monoclinic In2SbGaAlAs5 [Cm], uniaxial ε_[001] = +4.5%, ε⊥ = 0 by DFT (PBEsol) (remark: without LO-TO splitting) => highest phonon wavenumber at q = 0 (without LO–TO splitting) 324 cm^-1